Simulation summary

the gas-phase dissociative ionization e⁻ + Mo(dmae)2 → Mo(dmae)⁺ + dmae + 2 e⁻, dmae: 2-dimethylaminoethoxo by PBE0-D3(BJ)//ωB97X-D3(BJ) (remark: not checked against measurements; a ground state's spin is unsure) -> thermochemical onset at 0 K 10.19 eV
the gas-phase dissociative electron attachment e⁻ + SeH(SiMe3) → Se(SiMe3) + H⁻ by B2GP-PLYP-D3(BJ)//ωB97X-D3(BJ) (remark: not checked against measurements) -> thermochemical onset at 0 K 2.68 eV
gas-phase dissociative ionization e⁻ + AlMe2(NH2) → AlMe(NH2) + CH3⁺ + 2 e⁻ by PBE0-D3(BJ)//ωB97X-D3(BJ) (remark: not checked against measurements) -> thermochemical onset at 0 K 13.42 eV
gas-phase dissociative ionization e⁻ + MoCpF2 → MoF2⁺ + Cp + 2 e⁻ by r2SCAN-D4//ωB97X-D3(BJ) (remark: not checked against measurements; a ground state's spin is unsure) -> thermochemical onset at 0 K 12.34 eV
gas-phase dissociative ionization e⁻ + Zn(allyl)Me → ZnMe + allyl⁺ + 2 e⁻ by PBE0-D3(BJ)//ωB97X-D3(BJ) (remark: not checked against measurements) -> thermochemical onset at 0 K 10.50 eV
gas-phase dissociative electron attachment e⁻ + GeH2(OMe)2 → GeH2(OMe)⁻ + OCH3 by ωB97M-V//ωB97X-D3(BJ) (remark: not checked against measurements) -> thermochemical onset at 0 K 1.96 eV
gas-phase ion-pair formation e⁻ + AlH2(NEtMe2) → AlH(NEtMe2)⁺ + H⁻ + e⁻ by PBE0-D3(BJ)//ωB97X-D3(BJ) (remark: not checked against measurements) -> thermochemical onset at 0 K 7.92 eV
gas-phase DEA channel TiF(OH)₂ + e⁻ → TiF(OH)⁻ + OH by ωB97M-V//ωB97X-D3(BJ) (remark: not checked against measurements) -> thermochemical onset at 0 K 4.34 eV